Crystal; Space group; Case; Theory; Remark; Calculated min. direct gap [eV]
I₇Ta₃Te; #186; two-dimensional structure, 2 layers; rVV10; doubtful: the gap is so narrow that the bands may be crossed or inverted; 0.107